Computed values

HISS+SOC gives hexagonal Cu1 Sc6 Se1 Te1 (space group P$\bar{6}$2c) (remark: doubtful: it includes the strain energy of another functional's geometry) a total-energy difference E − E(ordered P$\bar{6}$) of 4.516 meV per atom.
r²SCAN gives LiLu2FeO6 (space group R-3) (spins parallel) a magnetic moment per atom of 0.30 μB per atom.
r²SCAN predicts that BaIrRhO6 (space group P-31m) has a cell volume per atom of 15.0 Å³/atom.
GGA-PBEsol predicts that Ni12AlSb3 (space group P4/mmm) (on the lattice of Ni12AlAs3) has a density of electronic states g(E) within roughly 0.4 eV on either side of the Fermi level of 0.587 states/eV per atom, a Hill-averaged shear modulus G$_H$ of 119.5 GPa, a Young's modulus (Voigt–Reuss–Hill average) of 316.0 GPa, an elastic stiffness coefficient c$_{11}$ of 422.4 GPa, an elastic stiffness coefficient c$_{12}$ of 236.4 GPa and an elastic stiffness coefficient c$_{13}$ of 235.9 GPa.
BLYP predicts that AlNbO4 (space group Cmcm) has a cell volume per atom of 12.7 Å³/atom.
SevenNet-l3i5 (machine-learned potential) gives MgCu7O8 (space group Cm) (remark: doubtful: it relaxed to a cell whose proportions differ from the given one's by over 8%) a formation energy from the elements of -0.67 eV/atom.
r²SCAN predicts that cubic Hf3 N1 V1 (space group Pm$\bar{3}$m) has a calculated density of 11.85 g cm⁻³, a ⟨d$_{NN}$⟩ of 2.373 Å, a unit-cell parameter a of 4.382 Å and a mean bond length between the V site and its 12 nearest neighbours of 3.099 Å.
mTASK gives InGaAl4Sb4P2 (space group Cm) a photon energy at which the absorption coefficient reaches 10 μm⁻¹ of 3.017 eV, a R(589 nm) of 26.00 %, a refractive index n (λ = 589 nm) of 3.077, an imaginary part of the refractive index at 589 nm of 0.096, a refractive index n (λ = 193 nm) of 1.612 and an imaginary part of the refractive index at 193 nm of 2.799.
SevenNet-l3i5 (machine-learned potential) predicts that MgCdO2 (space group Pmmn) has a bulk elastic modulus of 138 GPa.
GGA-PBEsol predicts that tetragonal Fe1 Ni2 Rh1 (space group P4/mmm) has a magnetic moment per atom of 1.19 μB per atom.
PET-OMat-S (machine-learned potential) gives orthorhombic Ni7 Pt1 (space group Cmmm) (+2.4% biaxial strain in the (001) plane, other dimensions held) a strain energy of 17.25 meV per atom and a mean in-plane stress σ$_∥$ (positive = tensile) of 9.408 GPa.
LDA gives monoclinic Ga1 O3 Sb1 (space group Cm) an electron effective mass of 0.40 mₑ.
HISS gives rhombohedral Cr8 Ta1 Zr3 (space group R3m) a calculated E$_{gap}$ of 0.00 eV.
r²SCAN predicts that monoclinic Bi2 In1 Mg1 Mn4 Pd8 (space group C2/m) has a cell volume per atom of 16.8 Å³/atom.
PET-OMat-S (machine-learned potential) predicts that tetragonal Hf1 Mn1 Pt2 (space group P4/mmm) has an elastic stiffness coefficient c$_{44}$ of 102.5 GPa, a Voigt-Reuss-Hill Poisson ratio ν$_{VRH}$ of 0.272, a speed of sound (longitudinal, polycrystalline) of 3.963 km s⁻¹, a v$_t$ (polycrystal) of 2.219 km s⁻¹ and a Debye temperature from elastic wave velocities of 292.6 K.
r2SCAN-L predicts that orthorhombic Cu1 Ir1 O4 (space group Cmmm) has a magnetic moment per atom of 0.19 μB per atom.